Crystal	Case	Functional	Remark	TS H···O distance, shorter reacting contact [angstrom]	Larger reactive H-O separation at the transition state [angstrom]	Reacting Ru···O separation at the transition state [angstrom]
amorphous SiO2 with 4.1 OH per nm²	reaction O-H* + RuO4 → O-RuO3(OH)* at a full inhibitor layer of HCOOH (bound by HCOOH + OH* → CHO2* + H2O; 4.1 per nm²), less one molecule per cell,, 1.45 nm² cell	r2SCAN+rVV10	one patch of a glass that a learned potential made; the slab has a lower form	1.07	1.45	2.35